When a Pd dopant on a Zr site ($\mathrm{Pd_{Zr}}$) in monoclinic zirconia (P2$_{1}$/c) (charge +1, spin 1/2, about C1 symmetry, nucleus: Zr with 7 O at 2.04 to 2.30 Å, 4.78 Å from the atom with the most spin) is calculated with r²SCAN on HSE06 geometries (remark: hardly checked against measurements for such a metal; a lower, rearranged state exists; the isotropic part is numerically unsure by about 3 MHz; the isotropic part lacks core polarization; in a test radical the isotropic part was over 25% off the all-electron value), the isotropic ⁹¹Zr hyperfine coupling a is -0.60 MHz.